{"formula": "the reaction H2* → 2 H* on Rh(111) precovered with 6.0 I per nm²", "case": "1.01 nm² cell", "xc": "optB88-vdW//rev-vdW-DF2", "remark": "not checked against measurements", "reaction energy for separately adsorbed reactants and products [eV]": -0.29}
{"formula": "clean (0001) surface of ruthenium", "case": "reaction NH3 → NH2* + H*, 1.01 nm² supercell", "xc": "rev-vdW-DF2//r2SCAN+rVV10", "remark": "not checked against measurements", "E(adsorbed products) − E(separated reactants) [eV]": -1.33}
{"formula": "amorphous SiO2 surface bearing 4.1 OH groups per nm²", "case": "reaction [C4H10O2Si]H* + MoCl5 → [C4H10O2Si]MoCl4* + HCl at a full inhibitor layer of butyltrihydroxysilane (bound by Si(nBu)(OH)3 + H* → SiC4H11O2* + H2O; 2.8 per nm²), 1.45 nm² supercell", "xc": "r2SCAN+rVV10", "remark": "not checked against measurements; one patch of a glass that a learned potential made; the separated products may be too high; the slab has a lower form", "reaction energy from the separated reactants to the separated products [eV]": -0.23}
{"formula": "clean (100) surface of TiN", "case": "reaction RuO4 → RuO4* (between the inhibitors) at a full inhibitor layer of benzotriazole (bound by benzotriazole → C6H4N3* + ½ H2; 5.0 per nm²), 1.78 nm² supercell", "xc": "optB88-vdW//r2SCAN+rVV10", "remark": "not checked against measurements", "E(adsorbed products) − E(separated reactants) [eV]": -2.79}